Simulation summary

[r²SCAN+U] Sr9Ni7O21 (R-3c): r²SCAN+U fraction of the positive part of CTE(300 K) compensated by modes with γ_i < 0 = 4 %, mean linear CTE at 300 K (r2SCAN+U, full QHA) = 9.7 ppm/°C, tensile modulus × squared mean CLTE (300 K, r2SCAN+U) = 13.5 J/(m³ K²)
[DFT (r2SCAN)] Suzuki-type Na6MgBr8: heat of formation = -1.79 eV atom⁻¹
[hybrid DFT (HSE06)] trigonal RbCu3Se2 (P-3m1): net spin moment = 0.00 Bohr magnetons per atom
[DFT (r2SCAN)] tetragonal Cu4TiS4 (I-42m): modulus of rigidity = 40 GPa, Young's modulus E = 103 GPa
[Meep, on PBEsol] Sr3In (P63/m), gap: HSE06, wavelength: 365, period: 100, width: 30, height: 150: extinction ratio of the wire grid at 365 nm = 14.0 dB, wire-grid transmission for the passed polarisation at 365 nm = 58 %
[hybrid DFT (HSE06)] trigonal Mg5CdO6 (P-3m1): computed energy band gap = 3.64 eV
[DFT (r2SCAN)] orthorhombic Ta2Ni3Se8(010) slab (Pbam), no spin: surface energy = 0.23 J m⁻²
[r²SCAN+U] monoclinic RbNaCoO3 (C2/c): theoretical density = 4.24 g/cm3, E_compound − E_competing phases = 47 meV/atom